Q: What does TPSS give for Heusler Cu2NiSn?
A: The density of states within about 0.2 eV of the Fermi energy is 0.421 states/eV per atom and the average band velocity magnitude at EF is 7.582 10⁵ m/s.

Q: What does LAK give for CoAgAl (F-43m) (remark: not the ground state)?
A: The density of states within about 0.2 eV of the Fermi energy is 0.793 states/eV per atom, the average band velocity magnitude at EF is 4.635 10⁵ m/s, the spin polarization near the Fermi level is -53.17 % and the largest local magnetic moment (spin contribution) is 2.145 Bohr magnetons.